Simulation summary

| formula | case | theory | remark | mean Δ bond vector, doped vs undoped, cation layer 7 from the positive end of the polarization [Å] |
|---|---|---|---|---|
| (0001)-cut slab of B4 (wurtzite, P63mc) AlN with 7 cationic layers and vacuum on both sides | 2×2 cell, with 3 × (OH⁻ added on the positive face and H⁺ added on the negative face), doped with 1 Lu for Al per 33 Å² cell, dopants in the outermost cation layer at the polarization's negative face | r2SCAN+rVV10 | not checked against measurements | 0.19 |